K2In2IBr5 in P1; r²SCAN+D3(BJ); formation energy -1.46 eV/atom
UB2C in Pmma, (001) surface, 8.1 Å film; DFT-r2SCAN; density of states within about 0.2 eV of the Fermi level 0.958 states/eV per atom
Sr3CaAu8Al4 in Imm2; DFT (LDA) (remark: doubtful: it includes the strain energy of another functional's geometry); formation energy -0.65 eV/atom
TlCrVI6 in P312; DFT-r2SCAN; electron effective mass 1.19 m_e